Calculated properties

Within DFT (r2SCAN), Ti2CoIr2AuAl2 (P-4m2) is found to have a μ_0M_s of 0.20 T and a Fermi-level spin polarization of 38 %.

Ca6Ga2O (P21/c) was studied in DFT (r2SCAN), where its μ_0M_s equals 0.096 T and its Fermi-level spin polarization equals -50 %.

Within DFT (r2SCAN), Ti2NbSn (Ama2) is found to have a μ_0M_s of 0.25 T and a Fermi-level spin polarization of 20 %.

Within DFT (r2SCAN), Co2Ni7Pt2 (C2/m) is found to have a μ_0M_s of 0.90 T and a Fermi-level spin polarization of -75 %.

Co3Ta2S8 (Pbam) was studied in DFT (r2SCAN), where its μ_0M_s equals 0.14 T and its Fermi-level spin polarization equals -99 %.

Cs3Pb2US6 (C2/m) was studied in r2SCAN+rVV10, where its μ_0M_s equals 0.032 T.

Within DFT (r2SCAN), Sc6MnBi2 (P-62m) is found to have a μ_0M_s of 0.068 T and a Fermi-level spin polarization of 14 %.

Within r2SCAN+U, Tutton salt Rb2Mn(SeO4)2·6H2O is found to have a μ_0M_s of 0.16 T.